First-principles data

Formula & Theory & C···C distance in the TS, breaking bond [Å] & Modulus of the imaginary harmonic frequency of the transition structure on a rigid slab [cm^-1] & net Bader charge of the adsorbate at the transition state [e] & ZPVE correction to the forward barrier height [eV] \\
\hline
the reaction cyclo[CCCHCH(O)CH]* → CHCCCHCHO* on Ir(100) & rev-vdW-DF2 & 2.31 & 357 & -0.74 & -0.10 \\